{"formula": "cubic NaYRuH6", "sg": "F-43m", "case": "yttrium vacancy", "xc": "r2SCAN with HSE06 band edges", "remark": "further charges may be stable", "emission FWHM at 300 K for hole capture in charge state -3 [eV]": 0.40}
{"formula": "SrO2", "sg": "C2/c", "case": "interstitial H", "xc": "r2SCAN with HSE06 band edges", "photoluminescence linewidth at 300 K for recombination of a conduction-band electron with the defect in charge state 0 [eV]": 0.64}